Q: What does r²SCAN give for orthorhombic GdFe₄Ni₂Ga₆ (Immm, orthorhombic)?
A: The ρ_calc is 8.21 g/cm³, the decomposition energy (negative if stable) is 92 meV atom⁻¹, the crystal binding energy relative to isolated atoms is 4.06 eV/atom and the total density of states (TDOS) at E_F is 0.55 per eV per atom.

Experiment gives CaO (Fm-3m) a density of 3.3 g/cm³ (lime, cubic) and a cohesive energy of 1062.5 kJ/mol, or 5.506 eV per atom (298.15 K, enthalpy of atomisation at 298 K).
Task: estimate the r2SCAN+rVV10 result for rock salt quicklime (Fm-3m, cubic).
Answer: ρ_calc 3.41 g/cm³ and crystal binding energy relative to isolated atoms 5.81 eV/atom

Q: What does r2SCAN+D4 give for monoclinic PCl₃ (phosphorus trichloride) (P2₁, monoclinic)?
A: The ρ_calc is 2.02 g/cm³ and the decomposition energy (negative if stable) is -96 meV atom⁻¹.

Task: estimate the r²SCAN result for YbBe2 (Fd-3m).
Answer: ρ_calc 7.26 g/cm³, decomposition energy (negative if stable) 225 meV atom⁻¹, crystal binding energy relative to isolated atoms 3.10 eV/atom and total density of states (TDOS) at E_F 0.86 per eV per atom